Simulation summary

tetragonal Zn3P2S8 in P-4n2 by rev-vdW-DF2 -> formation energy -0.49 eV/atom
tetragonal iridium oxide in P42/mnm by GGA-PBE -> formation energy -0.80 eV/atom [measured: formation enthalpy = -242.7 kJ/mol (298.15 K)]